[PBE0-D3(BJ) on r²SCAN+rVV10 geometries] low-density amorphous form of SiO2, one H2O molecule (remark: not checked against measurements; the glass is a bond-switching model; in some cells what the saddle joins is unconfirmed, or a lower path may be missing, or the top is approximate, as no saddle converged, or one of the path's saddles is unconfirmed, so the barrier may be too low): barrier to permeation (highest point of the easiest path through the glass, relative to the free gas, median over 5 cells) = -0.26 eV, barrier to diffusion (highest point of the easiest path through the glass, relative to the lowest site, median over 5 cells) = 0.22 eV
[DFT-r2SCAN] a-InGaZnO4 model prepared by cooling at 270 K/ps, In atom (bonded to 6 O at 2.08 to 2.40 Å), sample 8, generated by quenching, no defect introduced (remark: such values missed their lab check, which had only other elements; a learned potential made the glass): quadrupole coupling C_Q of ¹¹⁵In = 164 MHz, field-gradient asymmetry η = 0.54